According to r2SCAN+rVV10, tetragonal In2 S2 Se1 in I41md, No. 109 has an electrons per atom (filled shells, In 5s) of 1.0, a band centre from the valence band top (filled shells, In 5s) of -5.66 eV, an electrons per atom (filled shells, In 5p) of 1.5, an electrons per atom (filled shells, Se 4p) of 4.5, a band centre from the valence band top (filled shells, Se 4p) of -1.26 eV and an electrons per atom (filled shells, S 3p) of 4.6. According to r2SCAN, PdCu5Ga2 in Pbam has an electrons per atom (filled shells, Pd 4d) of 9.4, a band centre from the Fermi level (filled shells, Pd 4d) of -3.70 eV, an electrons per atom (filled shells, Cu 3d) of 9.7, a band centre from the Fermi level (filled shells, Cu 3d) of -3.31 eV, an electrons per atom (filled shells, Ga 4s) of 1.3 and a band centre from the Fermi level (filled shells, Ga 4s) of -7.17 eV. According to r2SCAN, orthorhombic Ho1 K2 O8 P1 W1 in Ibca, No. 73 has an electrons per atom (filled shells, K 3p) of 6.0, a band centre from the valence band top (filled shells, K 3p) of -11.02 eV, an electrons per atom (filled shells, Ho 5d) of 1.2, a band centre from the valence band top (filled shells, Ho 5d) of -3.05 eV, an electrons per atom (filled shells, W 5d) of 3.2 and a band centre from the valence band top (filled shells, W 5d) of -3.54 eV. According to r2SCAN+rVV10, rhombohedral As3 Ba8 I4 Rh1 in R-3m, No. 166 has an electrons per atom (filled shells, Ba 5p) of 6.0, a band centre from the valence band top (filled shells, Ba 5p) of -12.82 eV, an electrons per atom (filled shells, Rh 4d) of 9.2, a band centre from the valence band top (filled shells, Rh 4d) of -0.38 eV, an electrons per atom (filled shells, As 4s) of 1.8 and a band centre from the valence band top (filled shells, As 4s) of -8.26 eV.